Simulation summary

We ran MACE-MPA-0 (machine-learned potential) on UCo2Ni2Pb [Imm2] and found that its atomic volume is 15.1 Å³/atom. When cassiterite (tin dioxide) (uniaxial strain ε = -0.8% along [110]) is calculated with rVV10, the strain energy E_s is 0.875 meV per atom and the longitudinal stress in uniaxial tension (+) or compression (−) is -2.550 GPa. We ran r2SCAN-L on CuInBr4 [I-4] (remark: doubtful: it relaxed to a cell whose proportions differ from the given one's by over 8%) and found that its hole effective mass m_h* harmonically averaged over directions is 2.447 m_0. When Fe2Pt2Ni3 [Cmmm] (+1% strain along [100], no Poisson relaxation) is calculated with PBEsol, the electronic density of states near the Fermi level (within about 0.2 eV) is 1.133 states/eV per atom, the spin polarization around the Fermi energy is -55.40 %, the maximum atom-resolved spin moment is 2.645 μB, the strain energy E_s is 0.880 meV per atom and the longitudinal stress in uniaxial tension (+) or compression (−) is 3.330 GPa.